Simulation summary

Crystal & Space group & Theory & Result \\
\hline
Ba2Sr2Ca & Immm & DFT-r2SCAN & nearest neighbours (Sr–Sr) 3.85 Å; nearest neighbours (Ba–Sr) 4.05 Å; nearest neighbours (Ca–Ca) 4.13 Å \\
CaGa2Sb2O7 & R32 & DFT-r2SCAN & shear modulus 21.9 GPa; Young's modulus 58.6 GPa; Poisson ratio 0.34; density 4.67 g/cm³; hydrostatic bulk modulus 59.1 GPa; universal anisotropy index 1.8 \\
Rh$_4$BaAs$_{12}$ & Im$\bar{3}$ & DFT-r2SCAN & reflectance (450 nm) 50 %; reflectance (550 nm) 49 %; reflectance (633 nm) 43 %; reflectance (650 nm) 42 % \\
VRb$_2$S$_3$ & Cmcm & r2SCAN+rVV10 & net magnetic moment 0.2 μB per atom \\
InTlPo$_2$ & I4/mcm & r2SCAN+rVV10 shifted to the HSE06 gap & calculated onset above band gap 0.54 eV; onset of direct absorption at 10 per μm 1.57 eV; direct absorption at 589 nm 44 per μm; efficiency of an ideal solar cell 0.5 μm thick by direct absorption 8.7 % \\
FeMg$_2$CaH$_8$ & P$\bar{3}$m1 & r2SCAN shifted to the HSE06 gap & refractive index at long wavelengths 1.98; electronic permittivity 3.92; refractive index at 589 nm 2.03; birefringence at long wavelengths 0.022; birefringence at 589 nm 0.022; Abbe number 30 \\
BaHgSe$_2$O$_6$ & R$\bar{3}$ & DFT-r2SCAN & distance to the next valence band 0.20 eV \\
PuLiNaCl$_6$ & P$\bar{3}$1c & r2SCAN+rVV10 & net magnetic moment 0.4 μB per atom \\